Simulation summary

[DFT-PBE] RuCoPdNi (Pmmm, No. 47) (remark: doubtful): electronic density of states near the Fermi level (within about 0.2 eV) = 1.321 states/eV per atom
[RPBE] Nb3AlN4 (P-6m2): electronic density of states near the Fermi level (within about 0.2 eV) = 0.044 states/eV per atom
[BLYP] purple plague (AuAl2) (Fm-3m): electronic density of states near the Fermi level (within about 0.2 eV) = 0.319 states/eV per atom, mean carrier speed at the Fermi energy = 10.80 10⁵ m/s
[rev-vdW-DF2] Tl2SbBi (P-4m2), on the lattice of In2SbBi: electronic density of states near the Fermi level (within about 0.2 eV) = 0.187 states/eV per atom, mean carrier speed at the Fermi energy = 5.850 10⁵ m/s
[DFT-PBE] TiTaN (Cmmm), +1.8% shear strain between [100] and [001]: electronic density of states near the Fermi level (within about 0.2 eV) = 0.554 states/eV per atom, E_strained − E_unstrained = 1.821 meV per atom, tangential stress = 2.479 GPa
[DFT-PBE] La2Co2AlAs (P4mm, No. 99), ε_biax = +1% in the (001) plane: electronic density of states near the Fermi level (within about 0.2 eV) = 0.667 states/eV per atom, electron spin polarization in an energy window around EF = 13.45 %, largest local spin magnetic moment μ_spin = 0.631 μ_B, E_strained − E_unstrained = 1.509 meV per atom, direction-averaged in-plane stress σip (positive for tension) = 1.113 GPa
[optB86b-vdW] ZrSnAs2I2 (P2/m, No. 10): electronic density of states near the Fermi level (within about 0.2 eV) = 0.583 states/eV per atom
[DFT (r2SCAN)] NbMoS4, sheet: electronic density of states near the Fermi level (within about 0.2 eV) = 0.430 states/eV per atom
[PW91] ZrTaSe4, sheet: electronic density of states near the Fermi level (within about 0.2 eV) = 0.380 states/eV per atom
[DFT-PBEsol] C40 niobium disilicide, +3% uniaxial deformation along [1-100]: electronic density of states near the Fermi level (within about 0.2 eV) = 0.377 states/eV per atom, E_strained − E_unstrained = 13.15 meV per atom, axial stress under uniaxial loading (tensile positive) = 9.443 GPa
[PW91] Au3Sb2Sn (Cmmm, No. 65): electronic density of states near the Fermi level (within about 0.2 eV) = 0.455 states/eV per atom
[PW91] mercurous molybdate (I4/mmm, No. 139), at the lattice parameters of Hg2CrO4: electronic density of states near the Fermi level (within about 0.2 eV) = 0.331 states/eV per atom
[rev-vdW-DF2] MoTaSe4, sheet: electronic density of states near the Fermi level (within about 0.2 eV) = 0.579 states/eV per atom
[DFT-PBEsol] Li4PbSiP4 (Amm2, No. 38): electronic density of states near the Fermi level (within about 0.2 eV) = 0.225 states/eV per atom
[DFT-PBEsol] V4ZnPbC2 (P-6m2, No. 187), at the lattice parameters of Ti4ZnPbC2: electronic density of states near the Fermi level (within about 0.2 eV) = 0.837 states/eV per atom
[DFT-PBE] W5Mo3 (P2, No. 3), pressure: 8 GPa: electronic density of states near the Fermi level (within about 0.2 eV) = 0.502 states/eV per atom
[DFT-PBEsol] MgZnTe2 (R-3m): electronic density of states near the Fermi level (within about 0.2 eV) = 0.270 states/eV per atom, mean carrier speed at the Fermi energy = 4.486 10⁵ m/s
[WC] Ta2NbSi6 (C222, No. 21), +2.25% [100]/[001] shear strain: electronic density of states near the Fermi level (within about 0.2 eV) = 0.374 states/eV per atom
[DFT-PBEsol] WMn (Pm-3m, No. 221) (remark: not the ground state): electronic density of states near the Fermi level (within about 0.2 eV) = 1.503 states/eV per atom, mean carrier speed at the Fermi energy = 2.892 10⁵ m/s, electron spin polarization in an energy window around EF = 52.86 %, largest local spin magnetic moment μ_spin = 0.591 μ_B, relative total energy (Cmm2 phase taken as zero) = -31.74 meV per atom
[DFT-PBEsol] CsCl-type AlPd (remark: doubtful): electronic density of states near the Fermi level (within about 0.2 eV) = 0.471 states/eV per atom, mean carrier speed at the Fermi energy = 5.859 10⁵ m/s
[vdW-DF] NbWSe3Te (P3m1, No. 156), ε_biax = -1% in the (0001) plane: electronic density of states near the Fermi level (within about 0.2 eV) = 0.520 states/eV per atom
[DFT (r2SCAN)] WMoSe6 (P4/mmm) (remark: doubtful): electronic density of states near the Fermi level (within about 0.2 eV) = 0.676 states/eV per atom
[PW91] HfNiPb5 (P4/mmm, No. 123): electronic density of states near the Fermi level (within about 0.2 eV) = 0.659 states/eV per atom
[DFT-PBEsol] D022 titanium trialuminide, pressure: 3 GPa: electronic density of states near the Fermi level (within about 0.2 eV) = 0.422 states/eV per atom, mean carrier speed at the Fermi energy = 4.687 10⁵ m/s, Drude plasma energy ħω_p averaged over directions = 4.294 eV, basal-plane Drude plasma energy ħω_p = 4.417 eV, ħω_p,c = 4.036 eV, product of resistivity and electron mean free path, averaged over directions = 14.19 10⁻¹⁶ Ω m²
[revPBE] CSi5 (P3m1): electronic density of states near the Fermi level (within about 0.2 eV) = 0.090 states/eV per atom
[RPBE] SrCaCo2O4 (I4/mmm, No. 139), ε_biax = +1.5% in the (110) plane: electronic density of states near the Fermi level (within about 0.2 eV) = 0.679 states/eV per atom, electron spin polarization in an energy window around EF = -73.14 %, largest local spin magnetic moment μ_spin = 1.801 μ_B
[MS2] TiNb2N3 (P-3m1, No. 164), at the lattice parameters of ZrNb2N3: electronic density of states near the Fermi level (within about 0.2 eV) = 0.480 states/eV per atom
[DFT (LDA)] VNbS4 (Cmmm, No. 65): electronic density of states near the Fermi level (within about 0.2 eV) = 0.734 states/eV per atom, electron spin polarization in an energy window around EF = 9.22 %, largest local spin magnetic moment μ_spin = 0.181 μ_B
[DFT-PBE] NbCoSi2 (P4/mmm, No. 123): electronic density of states near the Fermi level (within about 0.2 eV) = 0.695 states/eV per atom, mean carrier speed at the Fermi energy = 2.606 10⁵ m/s
[DFT (LDA)] Ta3NbGe4 (Pmmm, No. 47): electronic density of states near the Fermi level (within about 0.2 eV) = 0.673 states/eV per atom
[PBE+D3(BJ)] AuGaO2 (P4/mmm, No. 123), at the lattice parameters of AuInO2: electronic density of states near the Fermi level (within about 0.2 eV) = 0.432 states/eV per atom, mean carrier speed at the Fermi energy = 2.578 10⁵ m/s
[DFT-PBEsol] TiTaCN (P3m1): electronic density of states near the Fermi level (within about 0.2 eV) = 0.742 states/eV per atom, mean carrier speed at the Fermi energy = 2.608 10⁵ m/s, Drude plasma energy ħω_p averaged over directions = 3.963 eV, basal-plane Drude plasma energy ħω_p = 4.354 eV, ħω_p,c = 3.032 eV, product of resistivity and electron mean free path, averaged over directions = 9.989 10⁻¹⁶ Ω m²